Computed values

| crystal | symmetry | system | method | result |
|---|---|---|---|---|
| (100) Cr2Sr3O8 surface | C2, no. 5 | 12.9 Å thin film | DFT (PBEsol) | DOS near E_F (about ±0.2 eV) 0.580 states/eV per atom; spin polarization near E_F 99.92 %; largest atomic spin magnetic moment 0.996 μB |
| Ni2CuAl4 | R3m | - | vdW-DF2 | DOS near E_F (about ±0.2 eV) 0.435 states/eV per atom |